Compound  Space group  Case  Method  Remark  Binding energy E_b (positive values indicate an attractive interaction) [eV]
Cu  Fm3̄m, no. 225  substitutional-interstitial Mg-B pair (Mg on the Cu site), separated by 2.27 Å, 4 host atoms adjacent to both, 5 Cu around B, 108-site supercell  PBEsol on rescaled r2SCAN geometries  not checked against measurements; the lone B has another site of nearly the same energy  -0.290